the reaction CH3CH2I* → CH3CHI* + H* on Ru(0001) precovered with 1.9 chd per nm², 1.59 nm² cell, chd: 1,3-cyclohexadiene | harmonic transition-state theory on r2SCAN+rVV10//rev-vdW-DF2 (remark: the same calculation in rev-vdW-DF2 missed its lab check on clean surfaces' barriers; any barrier to entering the layer is left out; only an estimate, as no saddle converged; further bonds break past the saddle) | log10 of the reactive uptake coefficient at 300 °C, excluding site blocking by the layer: -3.8